Simulation summary

| formula | space group | theory | result |
|---|---|---|---|
| Mg6IrAu5 | Cmmm, no. 65 | r²SCAN | 5d-projected electron count per Ir site in the occupied bands 8.7; occupied Ir 5d band center relative to the Fermi level -2.10 eV; 5d-projected electron count per Au site in the occupied bands 9.8; occupied Au 5d band center relative to the Fermi level -5.10 eV |
| Pd3AuP8 | R-3, no. 148 | r²SCAN | 4d-projected electron count per Pd site in the occupied bands 8.9; occupied Pd 4d band center relative to the Fermi level -4.98 eV; 5d-projected electron count per Au site in the occupied bands 9.2; occupied Au 5d band center relative to the Fermi level -6.53 eV; 3p-projected electron count per P site in the occupied bands 3.5; occupied P 3p band center relative to the Fermi level -4.49 eV |
| La2FeNi3As4 | P-4m2 | r²SCAN | 5d-projected electron count per La site in the occupied bands 2.3; 4f-projected electron count per La site in the occupied bands 0.2; occupied La 4f band center relative to the Fermi level -2.04 eV; 3d-projected electron count per Fe site in the occupied bands 6.7; occupied Fe 3d band center relative to the Fermi level -2.74 eV; 3d-projected electron count per Ni site in the occupied bands 8.9 |
| Nb2CSe2 | R-3m | r2SCAN+rVV10 | 4d-projected electron count per Nb site in the occupied bands 4.0; 2p-projected electron count per C site in the occupied bands 3.2; occupied C 2p band center relative to the Fermi level -4.52 eV; 4p-projected electron count per Se site in the occupied bands 4.3; occupied Se 4p band center relative to the Fermi level -3.26 eV |
| La2SbO2 | I4/mmm, no. 139 | r²SCAN | 5p-projected electron count per Sb site in the occupied bands 3.7; occupied Sb 5p band center relative to the Fermi level -1.43 eV; 2p-projected electron count per O site in the occupied bands 4.7; occupied O 2p band center relative to the Fermi level -3.92 eV |
| Y2Pd5In | I4mm, no. 107 | r²SCAN | 5p-projected electron count per In site in the occupied bands 2.3; occupied In 5p band center relative to the Fermi level -3.11 eV |
| TaMoRhPt | Pmmm, no. 47 | r²SCAN | 5d-projected electron count per Pt site in the occupied bands 8.7; occupied Pt 5d band center relative to the Fermi level -4.36 eV |
| Ca3TaO6 | R-3, no. 148 | r²SCAN | 5d-projected electron count per Ta site in the occupied bands 2.3; occupied Ta 5d band center relative to the Fermi level -3.05 eV; 2p-projected electron count per O site in the occupied bands 5.1; occupied O 2p band center relative to the Fermi level -1.57 eV |
| Nb12In3Sb | Pmmm, no. 47 | r²SCAN | 5s-projected electron count per Sb site in the occupied bands 1.3; occupied Sb 5s band center relative to the Fermi level -10.64 eV; 5p-projected electron count per Sb site in the occupied bands 3.3; occupied Sb 5p band center relative to the Fermi level -4.20 eV |
| Pd8Al21 | I4_1/a, no. 88 | r²SCAN | 4d-projected electron count per Pd site in the occupied bands 9.3; occupied Pd 4d band center relative to the Fermi level -4.78 eV; 3p-projected electron count per Al site in the occupied bands 2.1; occupied Al 3p band center relative to the Fermi level -4.31 eV |
| NiAsSe | P213 | r²SCAN | 3d-projected electron count per Ni site in the occupied bands 8.8; occupied Ni 3d band center relative to the Fermi level -2.54 eV; 4s-projected electron count per As site in the occupied bands 1.8; occupied As 4s band center relative to the Fermi level -11.15 eV; 4p-projected electron count per As site in the occupied bands 3.3; occupied As 4p band center relative to the Fermi level -4.03 eV |
| La2PtAuAl6 | P4mm, no. 99 | r²SCAN | 5d-projected electron count per La site in the occupied bands 2.3; occupied La 5d band center relative to the Fermi level -2.12 eV; 4f-projected electron count per La site in the occupied bands 0.1; occupied La 4f band center relative to the Fermi level -1.60 eV; 5d-projected electron count per Pt site in the occupied bands 9.0; occupied Pt 5d band center relative to the Fermi level -3.82 eV |
| Zr6GaP2 | P-62m | r²SCAN | 3p-projected electron count per P site in the occupied bands 3.8; occupied P 3p band center relative to the Fermi level -3.86 eV |
| Ni6AlB3 | Cmc2_1, no. 36 | r²SCAN | 3d-projected electron count per Ni site in the occupied bands 8.8; occupied Ni 3d band center relative to the Fermi level -2.49 eV; 3p-projected electron count per Al site in the occupied bands 2.2; occupied Al 3p band center relative to the Fermi level -5.09 eV; 2p-projected electron count per B site in the occupied bands 2.8; occupied B 2p band center relative to the Fermi level -4.79 eV |
| Y16Mg3Rh4Al | R3m, no. 160 | r²SCAN | 4d-projected electron count per Y site in the occupied bands 2.1; occupied Y 4d band center relative to the Fermi level -1.42 eV; 4d-projected electron count per Rh site in the occupied bands 8.4; occupied Rh 4d band center relative to the Fermi level -2.68 eV; 3p-projected electron count per Al site in the occupied bands 2.9; occupied Al 3p band center relative to the Fermi level -1.75 eV |
| YScIn2Te4 | P2/m | r2SCAN+rVV10 | 4d-projected electron count per Y site in the occupied bands 1.9; 3d-projected electron count per Sc site in the occupied bands 1.7; occupied Sc 3d band center relative to the Fermi level -3.15 eV; 5s-projected electron count per In site in the occupied bands 1.9; occupied In 5s band center relative to the Fermi level -4.37 eV; 5p-projected electron count per In site in the occupied bands 1.1 |
| Ti6NiS2 | P-62m, no. 189 | r²SCAN | 3d-projected electron count per Ti site in the occupied bands 3.1; occupied Ti 3d band center relative to the Fermi level -1.70 eV; 3d-projected electron count per Ni site in the occupied bands 8.7; occupied Ni 3d band center relative to the Fermi level -3.05 eV; 3p-projected electron count per S site in the occupied bands 4.6; occupied S 3p band center relative to the Fermi level -6.17 eV |
| Hf3Zr3TiN8 | R-3m, no. 166 | r²SCAN | 5d-projected electron count per Hf site in the occupied bands 2.2; occupied Hf 5d band center relative to the Fermi level -4.70 eV; 4d-projected electron count per Zr site in the occupied bands 2.3; occupied Zr 4d band center relative to the Fermi level -4.30 eV; 3d-projected electron count per Ti site in the occupied bands 2.2; occupied Ti 3d band center relative to the Fermi level -4.56 eV |
| HfCo4Rh | F-43m, no. 216 | r²SCAN | 5d-projected electron count per Hf site in the occupied bands 3.2; occupied Hf 5d band center relative to the Fermi level -2.94 eV; 3d-projected electron count per Co site in the occupied bands 7.7; occupied Co 3d band center relative to the Fermi level -3.01 eV; 4d-projected electron count per Rh site in the occupied bands 8.3; occupied Rh 4d band center relative to the Fermi level -2.81 eV |
| TlGaBr3 | P2_1/c, no. 14 | r2SCAN+rVV10 | 4p-projected electron count per Br site in the occupied bands 5.3; occupied Br 4p band center relative to the valence band maximum -2.05 eV |
| Ge2SiAs3 | C2/m | r2SCAN+rVV10 | 4s-projected electron count per Ge site in the occupied bands 1.3; occupied Ge 4s band center relative to the valence band maximum -9.32 eV; 4p-projected electron count per Ge site in the occupied bands 2.5; 3p-projected electron count per Si site in the occupied bands 2.5; 4s-projected electron count per As site in the occupied bands 1.7; occupied As 4s band center relative to the valence band maximum -10.69 eV |
| CsClO3 (caesium chlorate) | R3m, no. 160 | r²SCAN | 5p-projected electron count per Cs site in the occupied bands 6.0; occupied Cs 5p band center relative to the valence band maximum -5.86 eV; 3p-projected electron count per Cl site in the occupied bands 2.4; occupied Cl 3p band center relative to the valence band maximum -6.64 eV; 2p-projected electron count per O site in the occupied bands 4.8; occupied O 2p band center relative to the valence band maximum -2.58 eV |
| Ta2Nb5Au | I4/mmm, no. 139 | r²SCAN | 5d-projected electron count per Ta site in the occupied bands 4.0; occupied Ta 5d band center relative to the Fermi level -1.69 eV; 4d-projected electron count per Nb site in the occupied bands 4.3; occupied Nb 4d band center relative to the Fermi level -1.79 eV; 5d-projected electron count per Au site in the occupied bands 9.4; occupied Au 5d band center relative to the Fermi level -5.71 eV |
| ordered Hf0.5Ti1.5Bi | C2/m, no. 12 | r²SCAN | 6p-projected electron count per Bi site in the occupied bands 3.7; occupied Bi 6p band center relative to the Fermi level -3.31 eV |
| K2Co(SO4)2·6H2O | P2_1/c, no. 14 | r2SCAN+U | 3p-projected electron count per S site in the occupied bands 1.2; occupied S 3p band center relative to the valence band maximum -6.37 eV; 2p-projected electron count per O site in the occupied bands 5.0; occupied O 2p band center relative to the valence band maximum -3.75 eV |
| Rb2GdGaSi4O12 | C2/c, no. 15 | r²SCAN | 4s-projected electron count per Ga site in the occupied bands 0.5; occupied Ga 4s band center relative to the valence band maximum -6.54 eV; 4p-projected electron count per Ga site in the occupied bands 0.8; occupied Ga 4p band center relative to the valence band maximum -4.08 eV; 3p-projected electron count per Si site in the occupied bands 0.9; occupied Si 3p band center relative to the valence band maximum -4.37 eV |
| Ga(SO4)F | P-1, no. 2 | r²SCAN | 4s-projected electron count per Ga site in the occupied bands 0.5; occupied Ga 4s band center relative to the valence band maximum -7.98 eV; 4p-projected electron count per Ga site in the occupied bands 0.8; occupied Ga 4p band center relative to the valence band maximum -5.95 eV; 3p-projected electron count per S site in the occupied bands 1.2; occupied S 3p band center relative to the valence band maximum -6.24 eV |
| YAuOTe | P4/nmm, no. 129 | r²SCAN | 4d-projected electron count per Y site in the occupied bands 1.4; occupied Y 4d band center relative to the valence band maximum -4.38 eV; 5d-projected electron count per Au site in the occupied bands 9.8; occupied Au 5d band center relative to the valence band maximum -4.20 eV; 2p-projected electron count per O site in the occupied bands 4.9; occupied O 2p band center relative to the valence band maximum -4.35 eV |
| Sc3Hf3TaN8 | R-3m | r²SCAN | 2p-projected electron count per N site in the occupied bands 4.2; occupied N 2p band center relative to the Fermi level -4.54 eV |
| FeTi4(PO4)6 | C2 | r2SCAN+U | 3d-projected electron count per Fe site in the occupied bands 6.1; occupied Fe 3d band center relative to the valence band maximum -3.31 eV; 3d-projected electron count per Ti site in the occupied bands 1.9; occupied Ti 3d band center relative to the valence band maximum -4.82 eV; 3p-projected electron count per P site in the occupied bands 1.0; occupied P 3p band center relative to the valence band maximum -6.09 eV |
| RuZnSn | I4/mmm | r²SCAN | 4d-projected electron count per Ru site in the occupied bands 7.8; occupied Ru 4d band center relative to the Fermi level -2.24 eV; 3d-projected electron count per Zn site in the occupied bands 10; occupied Zn 3d band center relative to the Fermi level -7.59 eV; 5s-projected electron count per Sn site in the occupied bands 1.4; occupied Sn 5s band center relative to the Fermi level -7.66 eV |
| C9H16O5Si2 | C2/c, no. 15 | r2SCAN+rVV10 | 1s-projected electron count per H site in the occupied bands 0.8; occupied H 1s band center relative to the valence band maximum -5.21 eV; 3p-projected electron count per Si site in the occupied bands 1.2; occupied Si 3p band center relative to the valence band maximum -4.92 eV; 2p-projected electron count per C site in the occupied bands 3.0; occupied C 2p band center relative to the valence band maximum -3.93 eV |